First-principles data

HSE06 predicts that Ag1 La5 [P4/mmm] (+1% (110) biaxial strain) has a volume of 35.5 Å³ per atom.
r²SCAN predicts that HfIrRh2 [P4/mmm] has a volume of 15.1 Å³ per atom.
LDA gives Si2Se3 [R-3m] a volume of 19.8 Å³ per atom.
LDA gives C1 Hf3 N3 Ta1 [Pmmm] a volume of 11.1 Å³ per atom.